Computed values

## wz-AlN:Ca,V with 33.3% Ca and 16.7% V as percentages of all cation sites, stress-free, one quasi-random Al24Ca16V8N48 cell
r2SCAN meta-GGA results
remark: the same calculation in r2SCAN+rVV10 missed its lab check
electromechanical coupling coefficient k_t²: 1.7 %

## gaseous RuMe⁻, triplet, anion of: methylruthenium
r²SCAN-D4//ωB97X-D3(BJ) results
quintet-state electronic energy with respect to the triplet state: 0.39 eV

## cubic diamond (C), substitutional Ti dopant (Ti_C), charge -1, spin 1/2, about D2d symmetry, nucleus: C with 4 C at 1.54 Å, 4.36 Å from the atom with the most spin, mean of 8 alike
HSE06 hybrid DFT results
A(¹³C) principal value (smallest in magnitude): 1.48 MHz
¹³C hyperfine principal value A2 (intermediate in magnitude): 1.56 MHz
A(¹³C) principal value (largest in magnitude): 2.35 MHz
core-polarization correction to the ¹³C Fermi-contact hyperfine coupling: -0.06 MHz

## a-In–Ga–Zn–O with cation ratio In:Ga:Zn = 2:1:1, Zn atom (bonded to 4 O; 2.85 Å from the defect) at an O vacancy holding one H (charge +1; as H on metal; the missing O was bonded to 1 Ga and 2 Zn; nearest metals Ga at 1.9 Å, Zn at 2.0 Å, Zn at 2.8 Å, Zn at 3.0 Å and Zn at 3.3 Å)
LAK on r²SCAN geometries results
remark: such values missed their lab check; a learned potential made the glass
C_Q (e²qQ/h) of ⁶⁷Zn: 20.3 MHz

## a-In–Ga–Zn–O with cation ratio In:Ga:Zn = 1:4:1, O atom (bonded to 2 Ga and 1 Zn at 1.83 to 1.90 Å), defect-free, quenched sample 1
r2SCAN meta-GGA results
remark: such values missed their lab check; a learned potential made the glass; the sign means little, as η is near 1
¹⁷O QCC (C_Q): 4.84 MHz
asymmetry parameter η of the electric field gradient tensor: 1

## uncovered (110) surface of SnO₂ in the rutile structure, reaction Sn* + 2 BCl3(g) → [2 B in Sn's place, with 2 Cl adsorbed]* + SnCl4(g) at a top Sn atom (originally bonded to 5 O), 1.29 nm² cell
r²SCAN+rVV10 results
remark: not checked against measurements; sensitive to the slab's thickness
energy of reaction for the conversion: -4.03 eV

## AlF₃ in the amorphous phase, reaction Al* + 3 F* + 2 Ga(NMe2)3(g) → Al vacancy + AlF(NMe2)2(g) + 2 GaF(NMe2)2(g) at a top Al atom (originally bonded to 5 F), 1.39 nm² cell
rev-vdW-DF2//r²SCAN+rVV10 results
remark: r2SCAN+rVV10 missed its lab check on which materials etch; one site of one small amorphous model
energy of the overall reaction per atom removed: 4.21 eV

## pristine Mo(110), reaction Ru(chd)(CO)3 → Ru(chd)(CO)2* + CO* (Ru(chd)(CO)3 = tricarbonyl(1,3-cyclohexadiene)ruthenium), 1.12 nm² cell
optB88-vdW//r²SCAN+rVV10 results
remark: r2SCAN+rVV10 missed its lab check on barriers
surface reaction barrier starting from the adsorbed state: 0.36 eV
ΔE‡ relative to the separated reactants: -4.48 eV

## isolated Cl adatom on an unsupported 1T-PtSe₂ monolayer
HSE06 hybrid DFT results
remark: such values missed their lab check
(+1/0) charge transition level above the VBM: 0.63 eV
donor ionization energy (+1/0): 1.35 eV
defect level ε(+1/0) with respect to the vacuum level: -5.50 eV
acceptor ionization energy (0/-1): 1.16 eV
(0/-1) charge transition level below the CBM: 0.82 eV
defect level ε(0/-1) with respect to the vacuum level: -4.97 eV

## amorphous gallium zinc oxide with an atomic Ga:Zn ratio of 1:5, H atom (neighbours Ga at 1.70 Å (which has 3 O), Ga at 1.73 Å (3 O); nearest O at 2.65 and 2.68 Å) at an O vacancy holding one H (charge 0; as H on metal; the missing O was bonded to 2 Ga and 1 Zn; nearest metals Ga at 1.9 Å, Ga at 2.0 Å, Ga at 2.5 Å, Zn at 2.5 Å and Zn at 3.1 Å)
LAK on r²SCAN geometries results
remark: not checked against measurements; a learned potential made the glass; this form is never the stable one in HSE06
isotropic hyperfine constant A_iso of ¹H: 23.8 MHz
smallest-magnitude eigenvalue of the ¹H hyperfine matrix: 20.5 MHz
intermediate-magnitude principal value of the ¹H hyperfine tensor: 21.6 MHz
strongest principal hyperfine coupling to the hydrogen-1 nucleus: 29.3 MHz

## non-crystalline ZrAl, melt-quenched
GGA-PBEsol results
remark: a learned potential made the glass
g(EF): 0.77 states/(eV atom)
energy above the Cmcm crystal: 0.187 eV/atom

## bare TiN(100), MoCl5 adsorbed on a full inhibitor layer of trichloro(propyl)silane (bound by Si(nPr)Cl3 → SiC3H7Cl2* + Cl*; 1.7 per nm²), less one molecule per cell,, 1.78 nm² cell
r²SCAN+rVV10 results
remark: its electronic state is in doubt
shortest Cl–Ti distance between the molecule and the surface (Cl in the molecule, Ti in the surface): 2.40 Å
vertical position of the precursor's Mo atom relative to the topmost non-hydrogen atom of the unperturbed layer, positive above: -3.4 Å
net Bader charge of the adsorbed molecule: -1.33 e